- Rh3Zn2Si (space group Cmmm, #65): r2SCAN density of states at the Fermi level 0.22 per eV per atom
- Pd6PtCu5 (space group Cmmm, #65): r2SCAN density of states at the Fermi level 0.73 per eV per atom
- CaLa8Co4 (space group C2/m, #12): r2SCAN density of states at the Fermi level 0.78 per eV per atom
- Hf8Si (space group I4/mmm): r2SCAN density of states at the Fermi level 0.92 per eV per atom
- SrCeZn4 (space group Imm2): r2SCAN density of states at the Fermi level 0.79 per eV per atom
- YPt3B (space group P21/m, #11): r2SCAN density of states at the Fermi level 0.24 per eV per atom
- Te (space group Pnnm): r2SCAN+rVV10 density of states at the Fermi level 0.48 per eV per atom
- LiYGa4 (space group P-6m2, #187): r2SCAN density of states at the Fermi level 0.068 per eV per atom
- Sr2PtCu (space group R3m, #160): r2SCAN+rVV10 density of states at the Fermi level 0.72 per eV per atom
- Bi5Se5S2 (space group C2/m, #12): r2SCAN+rVV10 density of states at the Fermi level 0.30 per eV per atom
- NbSe2 (space group P63mc): r2SCAN+rVV10 density of states at the Fermi level 0.34 per eV per atom
- Zr3Co2 (space group C2/m, #12): r2SCAN density of states at the Fermi level 0.73 per eV per atom
- Y3Ni2Cu4 (space group C2/m, #12): r2SCAN density of states at the Fermi level 0.69 per eV per atom
- Ag6Zn2Ga3 (space group R-3m, #166): r2SCAN density of states at the Fermi level 0.27 per eV per atom
- Ca2Mg3In5 (space group Ibam, #72): r2SCAN density of states at the Fermi level 0.27 per eV per atom
- Ni2InTe3 (space group P-3m1, #164): r2SCAN+rVV10 density of states at the Fermi level 0.40 per eV per atom